Crystal & Space group & Case & Theory & Result \\
\hline
Cs2RbV3F12 & P-1 & - & r2SCAN+U & elastic constant (C45) 3.9 GPa; elastic constant (C46) -0.1 GPa; elastic constant (C56) 1.7 GPa \\
Hf3In3Al2 & P-62m & - & r²SCAN & mean Bader basin volume (Hf) 17.7 Å³; mean Bader basin volume (In) 24.3 Å³; mean Bader basin volume (Al) 18.8 Å³ \\
rhombohedral CoNiPd$_{2}$Te$_{6}$ & R3, no. 146 & - & HSE06 & calculated band gap 0.00 eV \\
monoclinic GaSiSr$_{2}$ & P2$_{1}$/m, no. 11 & - & r²SCAN & elastic constant (C44) 36.8 GPa; elastic constant (C55) 24.4 GPa; elastic constant (C66) 29.0 GPa; elastic constant (C15) 3.1 GPa; elastic constant (C25) 0.2 GPa; elastic constant (C35) 0.9 GPa \\
cubic Cl$_{6}$Fr$_{2}$Ru & Fm$\bar{3}$m, no. 225 & - & r2SCAN+rVV10 & calculated band gap 0.44 eV \\
tetragonal Ag$_{4}$Cu$_{3}$F$_{10}$ & I4/mmm, no. 139 & - & r²SCAN & nearest neighbours (Cu–F) 1.93 Å; nearest neighbours (Ag–F) 2.27 Å \\
rhombohedral CrMo$_{2}$Se$_{2}$Te$_{4}$ & R3m, no. 160 & - & r2SCAN+rVV10 & shear modulus 27.2 GPa; Young's modulus 67.6 GPa; Poisson ratio 0.24; density 7.12 g/cm³; hydrostatic bulk modulus 38.3 GPa; universal anisotropy index 2.0 \\
tetragonal BaO$_{4}$PuRb & I4mm, no. 107 & - & r²SCAN & net moment 0.00 μB per atom \\
tetragonal IrNdP & I4$_{1}$md, no. 109 & - & r²SCAN & elastic constant (C11) 192 GPa; elastic constant (C12) 108 GPa; elastic constant (C13) 126 GPa; elastic constant (C33) 240 GPa; elastic constant (C44) 48.9 GPa; elastic constant (C66) 61.1 GPa \\
rhombohedral LaSSeY & R3m, no. 160 & - & r²SCAN & states at the Fermi level 0.40 per eV per atom \\
monoclinic At$_{2}$ClGd & C2/m, no. 12 & recoil-free γ-ray resonance absorption by gadolinium-155 & r2SCAN+rVV10 & isomer shift against a source in SmPd3 (Gd) 0.53 mm/s; quadrupole coupling (Gd) -1.85 mm/s; field gradient Vzz (Gd) -4.21 ×10²¹ V/m²; field gradient's asymmetry (Gd) 0.88 \\
rhombohedral AmF$_{15}$Pb$_{6}$ & R3m, no. 160 & - & r²SCAN & volume 16.3 Å³ per atom \\
tetragonal AlMnZr$_{2}$ & P4/mmm, no. 123 & - & r²SCAN & field gradient Vzz (Zr) 1.44 ×10²¹ V/m²; field gradient's asymmetry (Zr) 0.00; quadrupole coupling size (Zr) 6.14 MHz; highest NQR line (Zr) 1.84 MHz; field gradient Vzz (Mn) -1.42 ×10²¹ V/m²; field gradient's asymmetry (Mn) 0.00 \\
orthorhombic CaCl$_{4}$NaRb & Imma, no. 74 & - & r2SCAN+rVV10 & mean Bader basin volume (Rb) 29.3 Å³; mean Bader basin volume (Na) 10.3 Å³; mean Bader basin volume (Ca) 13.3 Å³; mean Bader basin volume (Cl) 37.9 Å³ \\
tetragonal Cu$_{3}$La$_{2}$RhSb$_{4}$ & P$\bar{4}$m2, no. 115 & - & r²SCAN & nearest neighbours (Cu–Sb) 2.53 Å; nearest neighbours (Rh–Sb) 2.65 Å; nearest neighbours (La–Rh) 3.34 Å \\
Sb3TeSe6 & P21/m & - & r2SCAN+rVV10 & nearest neighbours (Te–Se) 2.57 Å; nearest neighbours (Sb–Se) 2.59 Å \\